Computed values

DFT-HSE06 run on K2NaAg3C6 (space group C2/m) finished: electron effective mass = 0.51 m0
WC+SOC run on CaAg2S2 (space group P-3m1), at 5 GPa finished: electron effective mass = 0.15 m0
AM05 run on LiCa2AgCl6 (space group No. 146), -1% biaxial strain in the (0001) plane finished: electron effective mass = 0.53 m0
DFT-r2SCAN run on SrCuSF (space group No. 129), -2.4% uniaxial strain along [001] finished: electron effective mass = 0.36 m0
DFT-r2SCAN run on Cd5Zn2Se7 (space group No. 160) finished: electron effective mass = 0.10 m0
optPBE-vdW run on Al2SiO5 (space group No. 58) (remark: doubtful: the differences between the cells may be largely numerical noise or rounding) finished: electron effective mass = 0.47 m0
DFT-HSE06 run on Pb2CdZnSe4 (space group Pm) finished: electron effective mass = 0.50 m0
DFT-PBEsol run on SiO2 (silicon(IV) oxide) (space group No. 87) finished: electron effective mass = 0.45 m0; vs measured: SiO2 (amorphous): electron mass = 0.5 m_e (film, tunnelling effective mass, thermally grown thin oxide, Fowler-Nordheim tunnelling)
DFT-HSE06 run on ordered In0.5Al0.5P0.5Sb0.5 (space group No. 156) finished: electron effective mass = 0.11 m0
DFT (LDA) run on Sr3ZnSb2O9 (space group No. 164) finished: electron effective mass = 0.18 m0
DFT-PBEsol run on LaAlSiO (space group No. 186), at 5 GPa finished: electron effective mass = 0.28 m0
EV93 run on magnesium metasilicate post-perovskite (space group No. 63) finished: electron effective mass = 0.39 m0